DFT results

| formula | case | method | remark | result |
|---|---|---|---|---|
| freestanding HfO2 membrane with (101) faces and 5 cation layers, derived from the tetragonal P42/nmc polymorph | Miller indices referred to a 3.6 × 3.6 × 5.2 Å cell, 6 H2O adsorbed per 45 Å² surface cell on each side | r2SCAN on r2SCAN+rVV10 geometries | the same calculation in r2SCAN+rVV10 missed its lab check; the bare film is only metastable | binding energy per adsorbed H2O relative to the pristine film (negative for favorable binding) -0.993 eV |
| Pca2_1 Hf0.5Zr0.5O2 (011) slab in vacuum (8 cation layers) | P ∥ c, alternating Hf/Zr planes, 3 H2O(ads) per face and 1 H⁺ moved (P+ face → P− face) per 37 Å² | one-shot HSE06 on r2SCAN+rVV10 orbitals and geometries | not checked against measurements; the bare film is only metastable | change in total energy per cell when the adsorbate-free film takes up H2O (negative if stabilizing) -7.999 eV |
| antipolar Pbca ZrO2 (100) slab in vacuum (6 cation layers) | each surface loses 1 O per 27 Å² cell and gains 2 F per O lost, hkl referred to a 10.1 × 5.3 × 5.1 Å cell | r2SCAN on r2SCAN+rVV10 geometries | not checked against measurements; the bare film is only metastable | total-energy change per oxygen atom of the bare film replaced by 2 F, with uptake of HF and release of H2O (exothermic if negative) -2.597 eV |